First-principles data

[HSE06 on r2SCAN geometries] a-Ga-Zn-O (cation ratio Ga:Zn = 1:2), Zn atom (bonded to 4 O; 3.17 Å from the defect) at an O vacancy holding two H (charge 0; as two H on metals; the missing O was bonded to 2 Ga and 1 Zn; nearest metals Zn at 1.7 Å, Ga at 2.3 Å, Ga at 2.3 Å, Zn at 3.4 Å and Ga at 3.4 Å) (remark: such values missed their lab check; a learned potential made the glass): C_Q (e²qQ/h) of ⁶⁷Zn = -17.5 MHz
[HSE06 on r2SCAN+rVV10 geometries] Gd-doped tetragonal (P42/nmc) HfO2 with Gd on 6.25% of cation sites and compensating vacancies on 1.56% of O sites, epitaxially strained to the (001) plane of the polar phase at -2% biaxial strain, in its own lowest-energy orientation, single Hf30Gd2O63 SQS (remark: not checked against measurements; 4f levels left out): highest occupied state relative to that of the polar Pca2_1 film (anion alignment) = -0.05 eV, ΔE_CBM vs polar Pca21 film (anion alignment) = 1.03 eV
[HSE06 ΔSCF on r2SCAN geometries] 4H-SiC, beryllium–fluorine complex (Be(Si)–F(C)), 4H polytype, charge +1, on the C site with 4 Si at 1.89 Å and the Si site with 4 C at 1.89 to 1.90 Å, atom: C with 1 Be at 1.80 Å and 3 Si at 1.84 to 1.85 Å, 1.8 Å from the defect (remark: such values missed their lab check): C 1s BE shift referenced to the same crystallographic site in the pristine host = -0.48 eV, C 1s core-level shift with respect to the site-averaged pristine bulk value = -0.51 eV
[ωB97M-V//ωB97X-D3(BJ)] gas-phase dissociative ionization e⁻ + Co(CO)2(NO)(NMe3) → Co(CO)2(NO)⁺ + NMe3 + 2 e⁻ (remark: not checked against measurements; spin-contaminated): thermochemical reaction threshold ΔE(0 K) = 8.36 eV
[rev-vdW-DF2] bare Cu(100), ordered monolayer of the carboxylic acid C12H22O2 (R-COOH → RCOO* + ½ H2, R = undec-10-enyl), 4.51 molecules per nm², 2 per cell (remark: this kind of calculation missed its lab check; such changes were mostly too negative): work function change upon coating = -0.41 eV
[r2SCAN] a-In-Zn-O (cation ratio In:Zn = 1:2), O atom (bonded to 2 In and 1 Zn; 2.58 Å from the defect) at interstitial H (charge -1; as H on metal; nearest metals Zn at 1.7 Å, Zn at 2.0 Å, In at 2.0 Å, In at 2.8 Å and Zn at 3.3 Å) (remark: not checked against measurements; a learned potential made the glass; it may ionize in a larger cell; usually not the lowest form at this charge; without the cell's charged background, about 0.2 eV higher per unit of positive charge; with the core hole its sign may differ): O 1s binding energy shift in the initial-state approximation, relative to the O mean in the pristine film = -0.86 eV, initial-state oxygen 1s core-electron binding energy minus that of the same atom without the defect = -0.15 eV
[ωB97X-D3(BJ)] gaseous TaI(CO)4: permanent electric dipole moment (μ) = 0.62 D
[r2SCAN+rVV10] hydroxylated monoclinic ZrO2(-111), with 4.5 bridging OH per nm², C atom (in C7H12NZr; bonded to H, 2 C and Zr; one of 5 alike) of the adsorbed product of the step O-Zr(C5H5)(NMe2)2* → O-ZrH(C5H5)(NMe2)* + MeN=CH2 (earlier: ZrCp(NMe2)3 binds at O-H and loses NMe2 as HNMe2), coverage 0.75 per nm² (remark: the product may have lower forms): carbon–hydrogen bond length = 1.08 Å, length of the shortest carbon–carbon bond = 1.41 Å, max. C-C bond distance = 1.42 Å, carbon–zirconium bond length = 2.56 Å, height above the topmost non-hydrogen atom of the adsorbate-free surface = 3.4 Å